Relaxed structures from a DFT study of Ge on As's site at the As core of the 90° Shockley partial in BAs (F-43m)

They can include metastable forms and reference structures, such as a clean host or a free molecule. Learned potentials proposed many of the starting structures, and made any amorphous part.

The host after the guest has left (288 As and 288 B atoms), relaxed in r2SCAN:
576
Lattice="16.5858 -16.6472 0.0114 18.557 16.6472 -0.0169 0 0 13.5337" pbc="T T T"
As 17.335 -14.205 0.046
B 19.244 -13.495 0.041
As 13.283 -11.445 0.027
As 19.155 -11.426 0.029
B 15.238 -10.741 0.031
B 21.07 -10.708 0.021
As 9.282 -8.681 0.015
As 15.204 -8.657 0.025
As 21.038 -8.658 0.017
B 11.257 -7.964 0.007
B 17.163 -7.968 0.024
As 17.18 -5.891 0.025
As 22.974 -5.942 0.006
B 24.915 -5.316 0.01
B 7.257 -5.169 0.015
B 13.266 -5.175 0.019
B 19.143 -5.204 0.022
As 24.93 -3.298 0.01
As 30.64 -3.211 0.007
As 7.19 -3.077 0.014
As 13.344 -3.088 0.022
As 19.221 -3.131 0.03
B 3.216 -2.429 0.04
B 15.36 -2.415 0.026
B 21.186 -2.446 0.025
As 21.348 -0.37 0.047
As 15.584 -0.341 0.044
B 17.579 0.35 0.038
As 17.798 2.423 0.026
As 23.714 2.364 -0.006
As 29.968 2.385 0.029
As 6.492 2.488 0.018
As 12.063 2.553 0.031
B 19.789 3.114 0.026
B 31.927 3.12 0.027
B 13.999 3.178 0.016
As 14.076 5.229 0.006
As 19.891 5.191 0.017
B 27.84 5.84 -0.005
B 16.019 5.903 0.011
B 21.874 5.873 0.014
As 16.053 7.962 0.007
As 21.906 7.96 0.011
B 17.993 8.66 0.009
B 23.875 8.655 0.001
As 17.977 10.73 0.011
As 23.859 10.752 0.005
B 14.101 11.381 -0.005
B 19.915 11.431 0.013
As 19.84 13.506 0.021
B 15.937 14.179 0.02
As 32.276 -0.384 0.081
As 2.999 -0.338 0.092
B 23.302 0.305 0.068
B 30.235 0.311 0.099
B 1.009 0.356 0.075
B 6.741 0.393 0.093
B 11.604 0.569 0.308
B 9.952 0.565 1.004
B 26.195 0.284 1.472
As 9.328 2.54 1.535
As 27.8 -3.293 1.611
As 10.305 -3.006 1.6
As 26.739 2.314 1.629
B 7.364 5.967 1.649
As 14.41 -14.214 1.731
B 16.336 -13.5 1.732
As 16.239 -11.428 1.722
As 22.042 -11.398 1.703
B 12.258 -10.781 1.715
B 18.175 -10.731 1.719
As 12.238 -8.67 1.706
As 18.139 -8.66 1.715
As 23.933 -8.65 1.681
B 8.291 -7.963 1.707
B 14.214 -7.968 1.717
B 20.081 -7.963 1.71
B 25.876 -8.004 1.694
As 25.874 -5.976 1.693
As 14.231 -5.874 1.718
As 20.097 -5.899 1.712
As 8.291 -5.837 1.701
B 27.805 -5.32 1.652
B 16.215 -5.194 1.719
B 22.047 -5.219 1.701
B 10.282 -5.123 1.657
As 22.113 -3.153 1.709
As 4.244 -3.103 1.732
As 16.296 -3.114 1.727
B 29.703 -2.582 1.717
B 24.065 -2.492 1.693
B 6.2 -2.365 1.742
B 12.389 -2.353 1.695
B 18.286 -2.427 1.726
As 24.238 -0.408 1.729
B 33.231 0.347 1.74
B 14.696 0.365 1.741
As 14.9 2.441 1.71
As 20.744 2.411 1.723
As 3.642 2.454 1.726
B 28.873 2.983 1.699
B 16.863 3.126 1.715
B 22.78 3.076 1.716
B 5.519 3.194 1.702
B 11.179 3.306 1.691
As 28.829 5.121 1.698
As 16.964 5.197 1.705
As 22.858 5.167 1.705
As 11.204 5.309 1.692
B 24.86 5.834 1.681
B 13.142 5.936 1.692
B 18.926 5.891 1.706
As 13.159 7.971 1.683
As 18.965 7.967 1.702
As 24.878 7.955 1.687
B 15.09 8.656 1.695
B 20.924 8.663 1.701
As 15.073 10.711 1.695
As 20.91 10.746 1.705
B 16.994 11.418 1.701
B 22.864 11.457 1.701
As 16.92 13.486 1.709
B 18.83 14.2 1.71
As 18.618 16.291 1.723
As 18.482 -0.354 1.752
As 12.73 -0.283 1.779
B 20.485 0.342 1.757
B 3.964 0.376 1.795
As 29.492 -0.556 1.87
As 6.033 -0.266 1.887
As 27.215 -0.588 3
As 9.848 -0.237 3.041
B 26.907 -2.583 3.301
B 9.407 -2.298 3.302
B 8.351 3.276 3.257
As 8.332 5.297 3.318
As 17.33 -14.203 3.428
B 19.242 -13.491 3.424
As 13.289 -11.443 3.408
As 19.154 -11.424 3.411
B 15.241 -10.739 3.411
B 21.076 -10.717 3.401
As 9.281 -8.678 3.397
As 15.207 -8.658 3.407
As 21.045 -8.657 3.398
B 11.252 -7.951 3.392
B 17.165 -7.968 3.406
B 22.98 -7.967 3.38
As 17.184 -5.892 3.407
As 22.988 -5.919 3.389
As 11.259 -5.832 3.377
B 24.934 -5.262 3.381
B 13.254 -5.159 3.409
B 19.146 -5.202 3.405
B 7.31 -5.11 3.403
As 24.965 -3.21 3.377
As 30.645 -3.223 3.419
As 13.31 -3.063 3.42
As 19.229 -3.129 3.41
As 7.298 -2.973 3.403
B 3.196 -2.433 3.417
B 15.34 -2.407 3.421
B 21.2 -2.449 3.41
As 32.36 -0.375 3.443
As 2.962 -0.341 3.443
B 0.973 0.355 3.434
B 17.546 0.353 3.442
As 17.793 2.425 3.41
As 23.754 2.373 3.429
As 29.999 2.376 3.389
As 12.027 2.482 3.38
As 6.471 2.556 3.407
B 25.824 3.015 3.369
B 13.977 3.141 3.398
B 19.784 3.12 3.406
B 31.94 3.127 3.395
As 25.849 5.133 3.381
As 14.064 5.207 3.386
As 19.891 5.197 3.397
B 27.841 5.846 3.387
B 16.012 5.89 3.394
B 21.877 5.882 3.392
B 10.252 5.966 3.376
As 10.253 7.988 3.378
As 16.047 7.956 3.389
As 21.914 7.973 3.39
B 12.193 8.643 3.369
B 17.989 8.654 3.394
B 23.89 8.674 3.381
As 12.185 10.68 3.354
As 17.972 10.727 3.394
As 23.887 10.785 3.386
B 14.106 11.376 3.395
B 19.907 11.428 3.396
As 19.827 13.504 3.401
B 15.945 14.18 3.403
As 21.432 -0.379 3.456
As 15.546 -0.333 3.461
B 23.484 0.306 3.478
B 30.416 0.305 3.467
B 11.792 0.396 3.455
B 6.926 0.561 3.709
B 8.57 0.556 4.416
B 27.529 0.307 4.852
As 9.189 2.521 4.936
As 27.798 -3.274 5.017
As 26.987 2.348 5.007
B 7.372 5.954 5.034
As 14.395 -14.217 5.121
B 16.328 -13.506 5.119
As 16.234 -11.433 5.107
As 22.039 -11.39 5.1
B 12.282 -10.749 5.095
B 18.171 -10.736 5.104
As 12.253 -8.653 5.086
As 18.135 -8.665 5.098
As 23.937 -8.653 5.065
B 8.289 -7.966 5.089
B 14.223 -7.96 5.096
B 20.075 -7.973 5.092
B 25.874 -7.987 5.073
As 25.874 -5.957 5.073
As 14.239 -5.873 5.095
As 20.088 -5.912 5.094
As 8.291 -5.844 5.091
B 27.809 -5.306 5.051
B 16.221 -5.194 5.098
B 22.032 -5.242 5.087
B 10.276 -5.125 5.075
As 22.082 -3.193 5.097
As 4.224 -3.122 5.098
As 16.306 -3.117 5.102
As 10.292 -3.005 5.052
B 24.023 -2.578 5.101
B 29.661 -2.506 5.093
B 6.158 -2.369 5.094
B 18.294 -2.426 5.101
B 12.339 -2.348 5.134
As 18.494 -0.352 5.11
As 29.48 -0.412 5.126
B 20.474 0.347 5.114
B 3.845 0.371 5.142
As 14.885 2.44 5.102
As 20.731 2.418 5.096
As 3.638 2.46 5.105
B 16.859 3.121 5.099
B 22.749 3.098 5.09
B 28.955 3.087 5.074
B 5.523 3.213 5.103
B 11.128 3.177 5.066
As 11.176 5.235 5.064
As 16.963 5.196 5.089
As 22.848 5.181 5.084
As 28.88 5.175 5.076
B 13.121 5.9 5.072
B 18.927 5.887 5.09
B 24.846 5.857 5.062
As 13.147 7.95 5.063
As 18.964 7.963 5.085
As 24.872 7.965 5.071
B 15.085 8.638 5.08
B 20.922 8.656 5.084
As 15.074 10.692 5.081
As 20.906 10.738 5.084
B 16.992 11.416 5.087
B 22.856 11.443 5.08
As 16.924 13.489 5.095
B 18.837 14.2 5.1
As 18.632 16.292 5.134
As 24.224 -0.565 5.249
As 5.798 -0.287 5.187
B 33.222 0.347 5.151
B 14.58 0.371 5.165
As 12.498 -0.259 5.256
As 26.514 -0.591 6.366
As 8.675 -0.267 6.42
B 26.827 -2.593 6.67
B 9.136 -2.328 6.676
B 25.813 3.008 6.694
B 8.347 3.257 6.67
As 25.843 5.129 6.73
As 8.322 5.284 6.721
B 12.193 8.632 6.749
As 12.188 10.666 6.731
As 17.335 -14.205 6.813
B 19.244 -13.495 6.807
As 13.283 -11.445 6.794
As 19.155 -11.426 6.796
B 15.238 -10.741 6.798
B 21.07 -10.708 6.788
As 9.282 -8.681 6.782
As 15.204 -8.658 6.791
As 21.038 -8.659 6.784
B 11.257 -7.964 6.774
B 17.163 -7.968 6.791
B 22.97 -7.98 6.763
As 11.272 -5.855 6.759
As 17.18 -5.891 6.792
As 22.974 -5.942 6.773
B 24.915 -5.315 6.777
B 7.257 -5.169 6.782
B 13.266 -5.175 6.786
B 19.143 -5.204 6.789
As 24.93 -3.298 6.776
As 30.64 -3.211 6.774
As 7.19 -3.077 6.78
As 13.344 -3.088 6.789
As 19.221 -3.131 6.796
B 3.216 -2.429 6.807
B 15.36 -2.415 6.793
B 21.185 -2.446 6.791
As 21.348 -0.37 6.814
As 32.276 -0.384 6.848
As 15.584 -0.341 6.811
B 23.302 0.305 6.835
B 1.009 0.356 6.842
B 17.579 0.35 6.804
As 17.798 2.423 6.793
As 23.714 2.364 6.761
As 29.968 2.385 6.795
As 6.492 2.488 6.785
As 12.063 2.553 6.798
B 19.788 3.114 6.793
B 31.928 3.12 6.794
B 13.999 3.178 6.783
As 14.076 5.229 6.772
As 19.891 5.191 6.784
B 27.84 5.84 6.762
B 10.249 5.949 6.751
B 16.019 5.903 6.778
B 21.874 5.872 6.781
As 10.251 7.981 6.75
As 16.053 7.962 6.774
As 21.906 7.96 6.778
B 17.993 8.66 6.776
B 23.875 8.655 6.768
As 17.977 10.73 6.778
As 23.859 10.752 6.772
B 14.101 11.38 6.762
B 19.915 11.431 6.779
As 19.84 13.506 6.788
B 15.937 14.179 6.786
As 2.999 -0.338 6.859
B 30.236 0.311 6.866
B 6.741 0.393 6.86
B 11.604 0.569 7.075
B 9.952 0.565 7.771
B 26.195 0.284 8.238
As 9.328 2.54 8.302
As 23.933 -8.65 8.448
B 27.805 -5.32 8.419
B 10.282 -5.123 8.424
As 27.8 -3.293 8.378
As 10.305 -3.006 8.367
As 26.739 2.314 8.396
B 24.86 5.834 8.448
B 7.364 5.966 8.416
As 13.159 7.971 8.45
As 14.41 -14.214 8.498
B 16.336 -13.5 8.499
As 16.239 -11.428 8.489
As 22.042 -11.398 8.47
B 12.258 -10.781 8.482
B 18.175 -10.731 8.486
As 12.238 -8.67 8.473
As 18.139 -8.66 8.482
B 8.291 -7.963 8.473
B 14.214 -7.968 8.484
B 20.081 -7.963 8.477
B 25.876 -8.004 8.461
As 25.874 -5.976 8.46
As 14.231 -5.874 8.485
As 20.097 -5.899 8.479
As 8.291 -5.837 8.468
B 16.215 -5.194 8.486
B 22.047 -5.219 8.468
As 22.113 -3.153 8.476
As 4.244 -3.103 8.498
As 16.296 -3.114 8.494
B 29.702 -2.582 8.484
B 24.065 -2.492 8.46
B 6.2 -2.365 8.509
B 12.389 -2.353 8.462
B 18.286 -2.427 8.493
As 18.482 -0.354 8.519
As 24.238 -0.408 8.496
As 12.73 -0.283 8.546
B 20.484 0.342 8.524
B 33.231 0.347 8.507
B 14.696 0.365 8.508
As 14.9 2.441 8.477
As 20.743 2.411 8.489
As 3.642 2.454 8.492
B 28.873 2.984 8.466
B 16.863 3.126 8.482
B 22.78 3.076 8.483
B 5.519 3.194 8.469
B 11.178 3.306 8.457
As 28.829 5.121 8.465
As 16.964 5.197 8.471
As 22.858 5.167 8.471
As 11.204 5.309 8.458
B 13.142 5.936 8.459
B 18.926 5.891 8.473
As 18.965 7.967 8.469
As 24.878 7.955 8.454
B 15.09 8.656 8.462
B 20.924 8.663 8.468
As 15.073 10.711 8.461
As 20.91 10.746 8.472
B 16.994 11.418 8.468
B 22.864 11.457 8.468
As 16.92 13.486 8.475
B 18.83 14.2 8.477
As 18.618 16.291 8.49
As 29.492 -0.556 8.637
B 3.964 0.376 8.562
As 6.033 -0.266 8.653
As 27.215 -0.588 9.766
As 9.848 -0.237 9.808
B 8.351 3.276 10.024
B 22.98 -7.967 10.147
As 11.259 -5.832 10.144
B 24.934 -5.262 10.148
As 24.966 -3.21 10.144
B 26.907 -2.583 10.068
B 9.407 -2.298 10.069
As 12.027 2.482 10.147
B 25.824 3.015 10.136
As 25.849 5.133 10.148
As 8.332 5.297 10.085
B 10.252 5.966 10.143
As 10.253 7.988 10.145
B 12.193 8.643 10.136
B 23.89 8.674 10.148
As 12.185 10.68 10.121
As 17.33 -14.203 10.195
B 19.242 -13.491 10.191
As 13.289 -11.443 10.174
As 19.154 -11.424 10.178
B 15.241 -10.739 10.178
B 21.076 -10.717 10.168
As 9.281 -8.678 10.164
As 15.207 -8.658 10.174
As 21.045 -8.657 10.165
B 11.252 -7.951 10.159
B 17.165 -7.968 10.173
As 17.184 -5.892 10.173
As 22.988 -5.919 10.156
B 13.254 -5.159 10.176
B 19.146 -5.202 10.171
B 7.31 -5.11 10.17
As 30.645 -3.223 10.186
As 13.31 -3.063 10.187
As 19.229 -3.129 10.177
As 7.298 -2.973 10.17
B 3.196 -2.433 10.184
B 15.34 -2.407 10.188
B 21.2 -2.449 10.176
As 21.432 -0.379 10.223
As 32.36 -0.375 10.21
As 2.962 -0.341 10.21
As 15.546 -0.333 10.228
B 23.484 0.306 10.245
B 30.415 0.305 10.234
B 0.973 0.355 10.201
B 11.792 0.396 10.222
B 17.546 0.353 10.209
As 17.793 2.425 10.176
As 23.754 2.373 10.196
As 29.999 2.376 10.156
As 6.471 2.556 10.174
B 13.977 3.141 10.165
B 19.784 3.12 10.173
B 31.94 3.127 10.161
As 14.064 5.207 10.153
As 19.891 5.197 10.164
B 27.841 5.846 10.153
B 16.012 5.89 10.161
B 21.877 5.882 10.159
As 16.047 7.956 10.155
As 21.914 7.973 10.157
B 17.989 8.654 10.161
As 17.972 10.727 10.161
As 23.887 10.785 10.153
B 14.106 11.376 10.162
B 19.907 11.428 10.163
As 19.827 13.504 10.168
B 15.945 14.18 10.17
B 6.926 0.561 10.476
B 8.57 0.556 11.183
B 27.529 0.307 11.618
As 9.189 2.521 11.703
As 23.937 -8.653 11.832
B 25.874 -7.987 11.84
As 25.874 -5.957 11.839
B 27.809 -5.306 11.818
B 10.276 -5.125 11.842
As 27.798 -3.274 11.784
As 10.292 -3.005 11.819
As 26.987 2.348 11.774
B 28.955 3.088 11.841
B 11.128 3.177 11.833
As 11.176 5.235 11.83
As 28.88 5.175 11.843
B 13.121 5.9 11.839
B 24.846 5.857 11.829
B 7.372 5.954 11.801
As 13.147 7.95 11.83
As 24.872 7.965 11.838
B 15.085 8.638 11.847
As 15.074 10.692 11.847
B 22.856 11.443 11.847
As 14.395 -14.217 11.888
B 16.328 -13.506 11.886
As 16.234 -11.433 11.873
As 22.039 -11.39 11.867
B 12.282 -10.749 11.862
B 18.171 -10.736 11.87
As 12.253 -8.653 11.853
As 18.135 -8.665 11.865
B 8.289 -7.966 11.856
B 14.223 -7.96 11.863
B 20.076 -7.972 11.859
As 14.239 -5.873 11.862
As 20.088 -5.912 11.861
As 8.291 -5.844 11.858
B 16.221 -5.194 11.865
B 22.032 -5.242 11.854
As 22.082 -3.193 11.864
As 4.224 -3.122 11.865
As 16.306 -3.117 11.869
B 24.023 -2.578 11.868
B 29.661 -2.506 11.86
B 6.158 -2.369 11.861
B 18.294 -2.426 11.868
B 12.34 -2.348 11.9
As 18.494 -0.352 11.877
As 29.479 -0.412 11.893
B 20.474 0.347 11.881
B 33.222 0.347 11.918
B 3.845 0.371 11.909
B 14.58 0.371 11.932
As 14.885 2.44 11.869
As 20.731 2.418 11.863
As 3.638 2.46 11.872
B 16.859 3.121 11.866
B 22.749 3.098 11.857
B 5.523 3.213 11.87
As 16.963 5.196 11.856
As 22.848 5.181 11.851
B 18.927 5.887 11.856
As 18.964 7.963 11.852
B 20.922 8.656 11.851
As 20.906 10.738 11.851
B 16.992 11.416 11.854
As 16.924 13.489 11.862
B 18.837 14.2 11.867
As 18.631 16.292 11.901
As 24.225 -0.565 12.016
As 5.798 -0.287 11.954
As 12.498 -0.259 12.023
As 26.513 -0.592 13.133
As 8.675 -0.267 13.187
B 26.827 -2.594 13.436
B 9.136 -2.328 13.443
B 8.347 3.257 13.437
B 22.97 -7.98 13.53
As 11.272 -5.855 13.526
B 25.814 3.008 13.461
As 25.843 5.129 13.497
As 8.322 5.284 13.488
B 10.249 5.949 13.518
As 10.251 7.981 13.517
B 12.193 8.632 13.516
As 12.188 10.666 13.498
